Calculated properties

diamond cubic silicon, gold-hydrogen pair (Au_Si–H_i), charge -1, spin 1/2, about C1 symmetry, nucleus: Si with 3 Si at 2.32 to 2.34 Å, 1 H at 2.40 Å and 1 Au at 2.41 Å, 4.08 Å from the atom with the most spin by DD-PBE0 on HSE06 geometries => net spin within the atom's Voronoi cell 0.006 electrons